Simulation summary

| formula | symmetry | system | functional | remark | result |
|---|---|---|---|---|---|
| AlBNP | Pmm2 | -2% (010) biaxial strain | r²SCAN | without LO-TO splitting | highest Γ-point phonon frequency 821 1/cm |
| YScIn6 | P4/mmm | - | PBEsol | - | lowest zone-centre optic mode frequency (negative when imaginary) 56.17 1/cm; e-ph resistivity at 300 K (I ∥ ab) 19.53 uOhm cm; c-axis ρ_e-ph at 300 K 19.46 uOhm cm; λ_e-ph 0.473; electron mean free path λ (300 K) 6.312 nm |
| LiCdPSe₄ | I-4 | - | WC | - | volume 26.4 Å³ per atom |
| Mg₄LiAg₂ | R-3m | - | r2SCAN+SOC | - | volume 20.0 Å³ per atom |
| Ba2CrSbO6 | Fm-3m | -0.75% biaxial strain in the (111) plane | PBE0 | - | volume 12.8 Å³ per atom |
| IrSnTe | P2₁/c | -1.5% (001) biaxial strain | r²SCAN | - | half-trace of the in-plane stress tensor (compression negative) -4.255 GPa |
| ZrVPb | I4/mmm | keeping the ZrVSb lattice | PBEsol | - | N(E) within ~0.2 eV of E_F 0.692 states/eV per atom |
| VRh₃ | P6₃/mmc | - | WC | - | N(E) within ~0.2 eV of E_F 0.623 states/eV per atom |
| CsAlS2 | C2/c | - | MACE-MPA-0 (machine-learned potential) | - | Voigt–Reuss–Hill shear modulus 5.66 GPa; Young's modulus (Voigt–Reuss–Hill average) 14.90 GPa; isotropic Poisson ratio (VRH) 0.316; isotropic aggregate V_P 2.705 km/s; transverse sound velocity v_t of the polycrystalline aggregate 1.403 km/s; elastic-constant Debye temperature T_D 146.7 K |
| SnZrCl₆ | R-3 | uniaxial strain ∥ [0001]: +1.6% | HSE06 | - | cell length a 6.625 angstrom; lattice constant c 18.52 angstrom; mass per unit volume 2.991 g/cc; ⟨d_NN⟩ 2.522 angstrom; shortest center-to-vertex distance in the Zr coordination polyhedron 2.473 angstrom; distance from zirconium to the furthest atom in its first coordination sphere 2.473 angstrom |
| CsRbCdZn₂O₄ | Cm | - | TPSS | doubtful: it includes the strain energy of another functional's geometry | formation energy -1.26 eV/atom |
| FeMnO₃ | R-3 | - | HSE06 | - | net spin moment 0.20 Bohr magnetons per atom |